{"formula": "BiSbS3", "sg": "Cm, no. 8", "xc": "PBE+D3(BJ)", "formation energy from the elements [eV per atom]": -0.41}